DFT results

compound & symmetry & system & functional & remark & result \\
\hline
Mg$_{3}$CdO$_{4}$ & No. 10 & with the lattice vectors of Mg$_{3}$ZnO$_{4}$ & GGA-PBE & - & mean NN distance 2.097 Å; avg. NN distance at the Cd site (6 neighbors) 2.217 Å \\
InAl$_{2}$PAs$_{2}$ & No. 44 & +2.4% (010) biaxial strain, out-of-plane dimension fixed & GGA-PBE & - & mean NN distance 2.476 Å; minimum first-shell distance around P 2.405 Å; maximum distance from P to its first-shell neighbors 2.619 Å \\
demicheleite-(Cl) (BiSCl) & Pnma & +3% uniaxial strain along [010], other dimensions held & PBE+D3(BJ) & - & mean NN distance 2.721 Å; minimum first-shell distance around S 2.622 Å; maximum distance from S to its first-shell neighbors 2.741 Å \\
ZrTiBr3Cl3 & P31m & +1% biaxial strain in the (0001) plane, other dimensions held & PBE+D3(BJ) & - & mean NN distance 2.512 Å; minimum first-shell distance around Zr 2.513 Å; maximum distance from Zr to its first-shell neighbors 3.024 Å \\
gold (Au) & - & - & GGA-PBE & doubtful & mean NN distance 2.952 Å; avg. NN distance at the Au site (12 neighbors) 2.952 Å \\
Ta$_{2}$W$_{3}$C$_{2}$N$_{3}$ & No. 156 & +1% (0001) biaxial strain, out-of-plane dimension fixed & GGA-PBEsol & - & mean NN distance 2.199 Å; minimum first-shell distance around N 2.187 Å; maximum distance from N to its first-shell neighbors 2.260 Å \\
WRuIr$_{2}$ & No. 25 & ε = +2% along [001], all other strain components zero & GGA-PBEsol & - & mean NN distance 2.692 Å; minimum first-shell distance around Ir 2.677 Å; maximum distance from Ir to its first-shell neighbors 2.858 Å \\
FeSe & Cmme & +2.4% biaxial strain in the (001) plane, other dimensions held & rev-vdW-DF2 & - & mean NN distance 2.342 Å; minimum first-shell distance around Se 2.342 Å; maximum distance from Se to its first-shell neighbors 2.342 Å \\